Calculated properties

| crystal | symmetry | functional | result |
|---|---|---|---|
| LaTaO4 | C2/c | HSE06 hybrid DFT | calculated minimum vertical gap between the valence and conduction bands 5.89 eV; density 7.72 g/cm^3; E_hull (compound itself excluded from the hull) -49 meV per atom |
| CdAs2Te4 | R-3m, #166 | HSE06 hybrid DFT | calculated minimum vertical gap between the valence and conduction bands 0.92 eV |
| SrMg4Se5 | R-3m, #166 | r2SCAN meta-GGA | calculated minimum vertical gap between the valence and conduction bands 2.95 eV |
| Ti(HF2)F2 | C2/m | HSE06 hybrid DFT | calculated minimum vertical gap between the valence and conduction bands 2.89 eV |